First-principles data

| formula | symmetry | method | RI (long-wavelength limit) | ε∞ | optical constant n at 589 nm | zero-frequency electronic birefringence Δn(0) | optical birefringence at 589 nm | Abbe number Vd |
|---|---|---|---|---|---|---|---|---|
| VSb(SeO3)4 | P21/c | r²SCAN shifted to the HSE06 gap | 1.85 | 3.41 | 1.89 | 0.016 | 0.021 | 26 |